Crystal; Case; Theory; Remark; ¹⁷O C_Q [MHz]; Quadrupole asymmetry parameter η
amorphous InGaZnO4 of low density (4.75 g/cm³); "O atom (bonded to 2 Ga; to 2 Ga and 1 Zn without the defect; 3.88 Å from the defect) at interstitial H (charge +1; as a hydroxyl; nearest metals Ga at 2.3 Å, Ga at 2.6 Å, In at 2.7 Å, Ga at 2.9 Å and Ga at 3.1 Å)"; r²SCAN; "such values missed their lab check; a learned potential made the glass; includes a lasting rearrangement of the glass"; -5.25; 0.71